1. Nb in place of one Ru atom 4.6 Å below the Ru(10-10) surface: rev-vdW-DF2 height of Nb above the clean surface's top atoms -4.57 Å, displacement of Nb from the lattice site 0.02 Å, distance from Nb to the nearest Ru 2.68 Å, Bader charge of Nb 1.19 e, largest displacement of a host atom 0.05 Å